crystal & space group & case & functional & remark & result \\
\hline
a-HfO$_{2}$-coated a-Al$_{2}$O$_{3}$ & - & Al atom (bonded to 3 O at 1.78 to 1.89 Å and 1 Hf at 3.10 Å; 1.4 Å from the defect's centre; at the interface) at an O vacancy (charge 0; 0.1 Å into the amorphous Al2O3 from the interface) in a stack & PBEsol ΔSCF on HSE06 geometries & atoms' shifts narrowly missed their lab check; one small model of the interface; a lower structure may be missing; the frozen core made Al's shifts 12% off in test molecules & core-level shift (CLS) of Al 2p from its mean binding energy inside the pristine (defect-free) amorphous Al$_{2}$O$_{3}$ -1.25 eV; Al 2p ΔBE (initial-state part, ref. mean BE inside a-Al$_{2}$O$_{3}$ without the defect) -0.42 eV; final-state shift ΔE$_{FS}$(Al 2p) vs. the mean line inside a-Al$_{2}$O$_{3}$ without the defect -0.83 eV \\
β-Ga2O3 & C2/m & Al on Ga's site next to In on Ga's site, charge 0, on the Ga site with 6 O at 1.94 to 2.07 Å, atom: Al with 6 O at 1.86 to 2.00 Å, part of the defect & PBEsol ΔSCF on r2SCAN geometries & such values missed their lab check, which had only other elements & Al 2p core-level shift with respect to Al_Ga in the 0 charge state -0.05 eV \\
Al2O3 on Si(001) & - & Al atom (bonded to 5 O at 1.79 to 2.05 Å; 2.1 Å from the defect's centre; 2.0 Å into the amorphous Al2O3 from the interface) at an O vacancy (charge +2; 2.8 Å into the amorphous Al2O3 from the interface) in a stack & PBEsol ΔSCF on HSE06 geometries & atoms' shifts narrowly missed their lab check; one small model of the interface; includes a wider rearrangement of the stack; a final state kept from drawing electrons into an empty level; the frozen core made Al's shifts 12% off in test molecules & core-level shift (CLS) of Al 2p from its mean binding energy inside the pristine (defect-free) amorphous Al$_{2}$O$_{3}$ 0.83 eV; Al 2p ΔBE (initial-state part, ref. mean BE inside a-Al$_{2}$O$_{3}$ without the defect) 1.24 eV; final-state shift ΔE$_{FS}$(Al 2p) vs. the mean line inside a-Al$_{2}$O$_{3}$ without the defect -0.41 eV \\
A-lanthanum sesquioxide & - & $\mathrm{H_{i}}$-$\mathrm{Al_{La}}$ pair, charge +1, atom: Al with 4 O at 1.79 to 1.80 Å, part of the defect & HSE06 ΔSCF on r2SCAN geometries & such values missed their lab check, which had only other elements & Al 2p core-level shift with respect to Al_La in the 0 charge state 0.01 eV \\
Al2O3 on GaN(0001) & - & Al atom (bonded to 4 O at 1.73 to 1.82 Å; 3.2 Å from the defect's centre; 1.6 Å into the amorphous Al2O3 from the interface at the Ga face (0001) of GaN) at an O vacancy with added H (charge +3; 2.7 Å into the amorphous Al2O3 from the interface at the Ga face (0001) of GaN) in a stack & PBEsol ΔSCF on HSE06 geometries & atoms' shifts narrowly missed their lab check; one small model of the interface; the glass has partly ordered; includes a wider rearrangement of the stack; atoms move off their sites; the passivant doesn't stay bonded at the defect; the frozen core made Al's shifts 12% off in test molecules & core-level shift (CLS) of Al 2p from its mean binding energy inside the pristine (defect-free) amorphous Al$_{2}$O$_{3}$ 0.43 eV; Al 2p ΔBE (initial-state part, ref. mean BE inside a-Al$_{2}$O$_{3}$ without the defect) 0.57 eV; final-state shift ΔE$_{FS}$(Al 2p) vs. the mean line inside a-Al$_{2}$O$_{3}$ without the defect -0.14 eV \\
rhombohedral perovskite lanthanum aluminium oxide & - & $\mathrm{N_{O}}$-$\mathrm{Ca_{La}}$ pair, charge +2, atom: Al with 5 O at 1.73 to 2.10 Å and 1 N at 1.84 Å, 1.8 Å from the defect & PBEsol ΔSCF on r2SCAN geometries & such values missed their lab check, which had only other elements & ΔBE(Al 2p) vs. defect-free bulk 0.18 eV \\
α-aluminum(III) oxide & R$\bar{3}$c & $\mathrm{Y_{Al}}$-$\mathrm{Cl_{O}}$ pair, charge +1, atom: Al with 5 O at 1.78 to 2.01 Å and 1 Cl at 2.14 Å, 2.1 Å from the defect & HSE06 ΔSCF on r2SCAN geometries & such values missed their lab check, which had only other elements & ΔBE(Al 2p) vs. defect-free bulk 0.38 eV \\
a-Al$_{2}$O$_{3}$-coated a-In$_{3}$GaZn$_{2}$O$_{8}$ & - & Al atom (bonded to 4 O at 1.73 to 1.83 Å; 2.4 Å from the defect's centre; 0.8 Å into the amorphous Al2O3 from the interface) at an O vacancy with added H (charge +3; 1.2 Å into the amorphous In3GaZn2O8 from the interface) in a stack & PBEsol ΔSCF on HSE06 geometries & atoms' shifts narrowly missed their lab check; one small model of the interface; includes a wider rearrangement of the stack; atoms move off their sites; the passivant doesn't stay bonded at the defect; the frozen core made Al's shifts 12% off in test molecules & Al 2p core-level shift (CLS) referenced to the same atom in the defect-free cell 1.81 eV; ΔE$_{B}$^initial(Al 2p) vs. the same atom without the defect 1.70 eV; Al 2p chemical shift due to final-state effects, relative to the same atom in the defect-free system 0.11 eV \\
Al$_{0.25}$Ga$_{0.75}$N capped with SiO$_{2}$ on its polar surfaces & - & Al atom (bonded to 1 F at 1.67 Å and 3 N at 1.86 to 1.89 Å; bonded to the added F; 0.9 Å into the Al0.25Ga0.75N from the interface at the metal face (0001) of Al0.25Ga0.75N) at a Ga dangling bond (backed by three N) with added F (charge 0; at the interface at the metal face (0001) of Al0.25Ga0.75N) in a stack & HSE06 ΔSCF & atoms' shifts narrowly missed their lab check; one small model of the interface; the passivant doesn't stay bonded at the defect; the defect has rebonded away from its first site; the frozen core made Al's shifts 12% off in test molecules & Al 2p binding energy shift referenced to the average in the interior of defect-free Al$_{0.25}$Ga$_{0.75}$N -0.41 eV \\
wurtzite aluminium nitride & P6$_{3}$mc & $\mathrm{Hf_{Al}}$-$\mathrm{Hf_{Al}}$ pair, charge -2, atom: Al with 4 N at 1.76 to 1.90 Å, 3.4 Å from the defect & PBEsol ΔSCF on r2SCAN geometries & such values missed their lab check, which had only other elements & ΔBE(Al 2p) vs. defect-free bulk -1.47 eV \\
Al$_{2}$O$_{3}$-covered Al$_{0.25}$Ga$_{0.75}$N(0001) & - & Al atom (bonded to 3 N at 1.85 to 1.88 Å; 2.0 Å from the defect's centre; 3.4 Å into the Al0.25Ga0.75N from the interface at the Ga face (0001) of Al0.25Ga0.75N) at an N vacancy (charge +1; 4.0 Å into the Al0.25Ga0.75N from the interface at the Ga face (0001) of Al0.25Ga0.75N) in a stack & HSE06 ΔSCF & atoms' shifts narrowly missed their lab check; one small model of the interface; the glass has partly ordered; the frozen core made Al's shifts 12% off in test molecules & Al 2p binding energy shift referenced to the average in the interior of defect-free Al$_{0.25}$Ga$_{0.75}$N 0.84 eV \\
a-Al$_{2}$O$_{3}$-coated a-InGaZnO$_{4}$ & - & Al atom (bonded to 4 O at 1.77 to 1.85 Å and 1 Cl at 2.36 Å; bonded to the added Cl; 0.3 Å into the amorphous InGaZnO4 from the interface) at an O vacancy with added 2 Cl (charge 0; 0.4 Å into the amorphous InGaZnO4 from the interface) in a stack & PBEsol ΔSCF on HSE06 geometries & atoms' shifts narrowly missed their lab check; one small model of the interface; includes a wider rearrangement of the stack; the frozen core made Al's shifts 12% off in test molecules; the band offset between the layers probably has the wrong sign & core-level shift (CLS) of Al 2p from its mean binding energy inside the pristine (defect-free) amorphous Al$_{2}$O$_{3}$ -0.39 eV; Al 2p ΔBE (initial-state part, ref. mean BE inside a-Al$_{2}$O$_{3}$ without the defect) -0.12 eV; final-state shift ΔE$_{FS}$(Al 2p) vs. the mean line inside a-Al$_{2}$O$_{3}$ without the defect -0.27 eV \\
Al$_{2}$O$_{3}$ on (0001) 4H-SiC & - & Al atom (bonded to 3 O at 1.83 to 1.84 Å and 1 Al at 2.74 Å; 1.6 Å from the defect's centre; 4.3 Å into the amorphous Al2O3 from the interface at the Si face (0001) of 4H-SiC) at an O vacancy (charge 0; 2.9 Å into the amorphous Al2O3 from the interface at the Si face (0001) of 4H-SiC) in a stack & HSE06 ΔSCF & atoms' shifts narrowly missed their lab check; one small model of the interface; the frozen core made Al's shifts 12% off in test molecules & Al 2p core-level shift (CLS) referenced to the same atom in the defect-free cell -1.05 eV \\
Al$_{0.25}$Ga$_{0.75}$N grown pseudomorphically on GaN(0001) & - & Al atom (bonded to 3 N at 1.86 Å; 2.1 Å from the defect's centre; 4.0 Å into the Al0.25Ga0.75N from the interface at the Ga face (0001) of GaN) at an N vacancy (charge +1; 6.1 Å into the Al0.25Ga0.75N from the interface at the Ga face (0001) of GaN) in a stack & HSE06 ΔSCF & atoms' shifts narrowly missed their lab check; one small model of the interface; the alloy is an ordered stand-in; the frozen core made Al's shifts 12% off in test molecules & Al 2p core-level shift (CLS) referenced to the same atom in the defect-free cell 0.87 eV \\
Mo(110)/amorphous Al$_{2}$O$_{3}$/Mo(110) with an excess of 6.2 O atoms nm⁻² & - & Al atom (bonded to 5 O at 1.79 to 2.01 Å and 1 Cl at 2.49 Å; bonded to the added Cl; 3.5 Å into the amorphous Al2O3 from the electrode's outer plane) at interstitial Cl (2.2 Å into the amorphous Al2O3 from the electrode's outer plane) in a stack & PBEsol ΔSCF on r2SCAN geometries & atoms' shifts narrowly missed their lab check; one small model of the interface; the stack has a lower, rebuilt form; includes a wider rearrangement of the stack; the shift's zero is unsure by a few tenths of an eV; the frozen core made Al's shifts 12% off in test molecules & ΔE$_{B}$(Al 2p) relative to the mean E$_{B}$ 3 to 5.5 Å from the metal in amorphous Al$_{2}$O$_{3}$ without the defect -0.05 eV; initial-state component of the Al 2p CLS vs. the mean line in defect-free a-Al$_{2}$O$_{3}$ at 3–5.5 Å from the metal 0.30 eV; Al 2p core-level shift due to final-state effects, taking as reference the mean line 3 to 5.5 Å from the metal in the defect-free amorphous Al$_{2}$O$_{3}$ layer -0.35 eV \\
cubic scandium sesquioxide & Ia$\bar{3}$ & $\mathrm{Zr_{Sc}}$-$\mathrm{Al_{Sc}}$ pair, charge -1, on the Sc site with 6 O at 2.12 Å and the Sc site with 6 O at 2.08 to 2.16 Å, atom: Al with 6 O at 1.89 to 1.99 Å, part of the defect & r2SCAN ΔSCF & such values missed their lab check, which had only other elements & Al 2p core-level shift with respect to Al_Sc in the 0 charge state -0.36 eV; initial-state component of the Al 2p XPS chemical shift, referenced to aluminum substituting for scandium in the 0 charge state -0.28 eV; final-state component of the Al 2p CLS (vs. Al_Sc with q = 0) -0.08 eV \\